{"formula": "WNi₃", "sg": "P6₃/mmc", "case": "cell parameters taken from WIr₃", "xc": "PBEsol+DMFT", "largest lasting magnetic moment of any d shell in the paramagnetic regime [Bohr magnetons]": 0.082, "largest instantaneous d-shell moment m_inst [Bohr magnetons]": 1.076, "quasiparticle mass enhancement factor m*/mb": 1.345}
{"formula": "ZrSe2", "sg": "R-3m", "case": "+0.75% biaxial strain in the (0001) plane", "xc": "HSE06+D3", "lattice strain perpendicular to the (0001) planes [%]": -0.379}
{"formula": "Hf₄RhIn", "sg": "P4/mmm", "case": "ε_biax = +2.4% in the (001) plane", "xc": "DFT (PBEsol)", "remark": "doubtful", "strain energy [meV per atom]": 7.322}
{"formula": "AgCaAlTe3", "sg": "P1", "xc": "optB86b-vdW", "remark": "doubtful: it includes the strain energy of another functional's geometry", "E_form [eV atom⁻¹]": -0.69}
{"formula": "HfNb₂Mo₅", "sg": "I4/mmm", "xc": "DFT (PBEsol)", "ρ(300 K) [μΩ-cm]": 5.3}
{"formula": "InSnBr₃", "sg": "C2/m", "xc": "HSE06 hybrid DFT", "theoretical energy band gap [eV]": 2.53}
{"formula": "Al₂WMo", "sg": "Fm-3m", "xc": "RPA@r²SCAN", "E_form [eV atom⁻¹]": 0.24}
{"formula": "BaPt₂Zn₂", "sg": "I4/mmm", "case": "[100]–[001] shear strain: +2.25%", "xc": "HSE06 hybrid DFT", "theoretical energy band gap [eV]": 0.00}